First-principles data

We ran rVV10 on P at the Te position (P_Te) (site 3 of 3) in SnPt3S5Te3 in P1, no. 1 (substituted fraction x = 1/6) and found that its near-Fermi-level density of states (DOS, window half-width ≈ 0.4 eV) is 0.290 states/eV per atom. We ran HISS+SOC on Zr substituting for Ti (site 2 of 2) in Ti3C2N in C2/m (1 in 15) and found that its near-Fermi-level density of states (DOS, window half-width ≈ 0.4 eV) is 0.184 states/eV per atom. We ran DFT-PBEsol on In at the Ga position (In_Ga) (site 2 of 3) in U2RuGa8 in P4/mmm, no. 123 (12.5% In doping) (remark: not the ground state) and found that its near-Fermi-level density of states (DOS, window half-width ≈ 0.4 eV) is 1.204 states/eV per atom, its spin polarisation near the Fermi level is 39.30 %, its net magnetic moment of the simulation cell (spin only) is 3.715 Bohr magnetons and its maximum site-projected spin moment is 1.675 Bohr magnetons. When Si substituting for Al (4-fold site) in La2Ag4ZnAl3 in C222 (1 in 9) is calculated with DFT-r2SCAN, the near-Fermi-level density of states (DOS, window half-width ≈ 0.4 eV) is 0.584 states/eV per atom. We ran DFT-PBEsol on Pb substituting for Al in YCuAl in P31m (1 in 9) and found that its near-Fermi-level density of states (DOS, window half-width ≈ 0.4 eV) is 0.548 states/eV per atom. When the neutral F vacancy (V_F) (site 2 of 2) in Rb2PdAgF6 in I4/mmm, no. 139 (30-atom simulation cell) is calculated with DFT-HSE06 (remark: doubtful: the run may have ended in a false, metastable or unconverged electronic or spin state), the near-Fermi-level density of states (DOS, window half-width ≈ 0.4 eV) is 0.141 states/eV per atom. When PdPb4 in Ccce is calculated with OFR2, the near-Fermi-level density of states (DOS, window half-width ≈ 0.4 eV) is 0.471 states/eV per atom. When FePd3 in I4/mmm, no. 139 is calculated with DFT-r2SCAN, the near-Fermi-level density of states (DOS, window half-width ≈ 0.4 eV) is 0.666 states/eV per atom, the spin polarisation near the Fermi level is -39.25 % and the maximum site-projected spin moment is 3.536 Bohr magnetons. Measurements on FePd3 (AuCu3 type, Pm-3m) find an ordered moment of 2.73 μB (for Fe, literature value, atomic order possibly incomplete). When Ag at the Ni position (Ag_Ni) in NiAl2O4 in I4_1/amd, no. 141 (substituted fraction x = 1/4) is calculated with DFT-PBEsol, the near-Fermi-level density of states (DOS, window half-width ≈ 0.4 eV) is 0.386 states/eV per atom, the spin polarisation near the Fermi level is -80.94 %, the net magnetic moment of the simulation cell (spin only) is 6.997 Bohr magnetons and the maximum site-projected spin moment is 1.666 Bohr magnetons. When Zr3CuAl3Si2 in P31m, no. 157 is calculated with DFT-r2SCAN (remark: doubtful: the average over energy may be far from the value at the Fermi level itself, and can even change the other way), the near-Fermi-level density of states (DOS, window half-width ≈ 0.4 eV) is 0.355 states/eV per atom. When a neutral Ge vacancy in YIr6Ge3Si in P-6m2 (33-atom cell) is calculated with DFT-PBEsol, the near-Fermi-level density of states (DOS, window half-width ≈ 0.4 eV) is 0.448 states/eV per atom. When W at the Ta position (W_Ta) (site 1 of 3) in ordered Ta0.75Nb1.25C in P3m1, no. 156 (substituted fraction x = 1/12) is calculated with HSE03, the near-Fermi-level density of states (DOS, window half-width ≈ 0.4 eV) is 0.280 states/eV per atom. When the neutral Rh vacancy (V_Rh) in CaRhGe2 in C2/m, no. 12 (32-atom simulation cell) is calculated with DFT-r2SCAN, the near-Fermi-level density of states (DOS, window half-width ≈ 0.4 eV) is 0.445 states/eV per atom. We ran DFT-HSE06 on Pb substituting for As (5-fold site) in Ca2Ni3As4 in P4mm (1 in 16) and found that its near-Fermi-level density of states (DOS, window half-width ≈ 0.4 eV) is 0.336 states/eV per atom. We ran DFT (LDA) on 1T-NbSe2 and found that its near-Fermi-level density of states (DOS, window half-width ≈ 0.4 eV) is 0.547 states/eV per atom. When the neutral Au vacancy (V_Au) (next to 8 Au and 6 Mg) in Mg2Au4Sn in C2/m, no. 12 (42-atom simulation cell) is calculated with r2SCAN+SOC, the near-Fermi-level density of states (DOS, window half-width ≈ 0.4 eV) is 0.287 states/eV per atom. We ran DFT-PBEsol on Mg2TaAlB8 in P6/mmm, no. 191 and found that its near-Fermi-level density of states (DOS, window half-width ≈ 0.4 eV) is 0.156 states/eV per atom. We ran DFT-PBEsol on ZrIn6 in Fm-3m, no. 225 and found that its near-Fermi-level density of states (DOS, window half-width ≈ 0.4 eV) is 0.542 states/eV per atom. We ran DFT-r2SCAN on the neutral Au vacancy (V_Au) (next to 3 Bi and 5 Sb) in In3Au4Sb3Bi2 in Cm, no. 8 (36-atom simulation cell) and found that its near-Fermi-level density of states (DOS, window half-width ≈ 0.4 eV) is 0.381 states/eV per atom. When the neutral Ga vacancy (V_Ga) in Sr4Zn3Ga in Pmm2, no. 25 (32-atom simulation cell) is calculated with r2SCAN+SOC, the near-Fermi-level density of states (DOS, window half-width ≈ 0.4 eV) is 0.784 states/eV per atom. When the neutral Zr vacancy (V_Zr) in Zr2AlC in R-3m, no. 166 (28-atom simulation cell) is calculated with DFT-PBEsol, the near-Fermi-level density of states (DOS, window half-width ≈ 0.4 eV) is 0.517 states/eV per atom. We ran DFT-PBEsol on Mg2TiRh4In in P4/mmm, no. 123 and found that its near-Fermi-level density of states (DOS, window half-width ≈ 0.4 eV) is 0.281 states/eV per atom. When the neutral Al vacancy (V_Al) (next to 6 Al and 6 Ga) in Ga5Al7 in C2/m, no. 12 (36-atom simulation cell) is calculated with DFT-r2SCAN, the near-Fermi-level density of states (DOS, window half-width ≈ 0.4 eV) is 0.357 states/eV per atom. When Zr7SnNb2C4N6 in Cm, no. 8 (intermediate defect pair) is calculated with DFT-r2SCAN, the near-Fermi-level density of states (DOS, window half-width ≈ 0.4 eV) is 0.243 states/eV per atom. When a neutral Ti-on-Zr antisite (Ti_Zr) in ordered Zr0.5Ti0.5Se2 in C2/m, no. 12 (36-atom simulation cell) is calculated with DFT-r2SCAN (remark: doubtful: the average over energy may be far from the value at the Fermi level itself, and can even change the other way), the near-Fermi-level density of states (DOS, window half-width ≈ 0.4 eV) is 0.195 states/eV per atom. We ran DFT-HSE06 on the neutral Ba vacancy (V_Ba) (next to 8 Ba) in Ba5Ca in P4/mmm, no. 123 (24-atom simulation cell) and found that its near-Fermi-level density of states (DOS, window half-width ≈ 0.4 eV) is 1.301 states/eV per atom. When In at the Nb position (In_Nb) in Nb4N5 in I4/m, no. 87 (substituted fraction x = 1/16) is calculated with DFT-HSE06, the near-Fermi-level density of states (DOS, window half-width ≈ 0.4 eV) is 0.126 states/eV per atom. When Pd substituting for Au in LaAu2Ge2 in I4/mmm (1 in 10) is calculated with DFT-PBEsol, the near-Fermi-level density of states (DOS, window half-width ≈ 0.4 eV) is 0.306 states/eV per atom. When the neutral Sr vacancy (V_Sr) in ordered Ba0.75Sr0.25Mg2 in R3m, no. 160 (48-atom simulation cell) is calculated with DFT-r2SCAN, the near-Fermi-level density of states (DOS, window half-width ≈ 0.4 eV) is 0.837 states/eV per atom. We ran v2-sregTM on Mg4NiPtS8 in C2/m, no. 12 and found that its near-Fermi-level density of states (DOS, window half-width ≈ 0.4 eV) is 0.350 states/eV per atom. We ran r2SCAN+SOC on Ti5Mo3N4 in Pmm2, no. 25 and found that its near-Fermi-level density of states (DOS, window half-width ≈ 0.4 eV) is 0.609 states/eV per atom. We ran DFT (LDA) on a neutral Cu-on-Sc antisite in CaSc2Cu9 in C2/m (36-atom cell) (remark: doubtful: the k-mesh, or the interpolation on it, may be too coarse) and found that its near-Fermi-level density of states (DOS, window half-width ≈ 0.4 eV) is 0.568 states/eV per atom.